ZrVSiN (No. 160); PBEsol (remark: doubtful: it includes the strain energy of another functional's geometry); ΔH_f: -0.9 eV atom⁻¹